A15 RhNb3, under biaxial strain of +1.5% in the (001) plane, other dimensions fixed | HSE06 | lowest zone-center optical phonon frequency (negative if imaginary): 104.1 cm-1
YKSe2 in P-3m1 | PBEsol | lowest zone-center optical phonon frequency (negative if imaginary): 81.53 cm-1 | κ_l,avg (300 K): 3.681 W/mK | lattice contribution to the thermal conductivity normal to the c axis at 300 K: 4.639 W/mK | κ_L,c(300 K): 1.764 W/mK | isotopically pure lattice thermal conductivity κ_pure at 300 K, averaged over x, y and z: 3.745 W/mK